* NbCu2 (P6/mmm), (21-30) surface: DFT (r2SCAN) work function φ 4.96 eV
* AuAl (Pnma), (011) surface: DFT (r2SCAN) work function φ 4.22 eV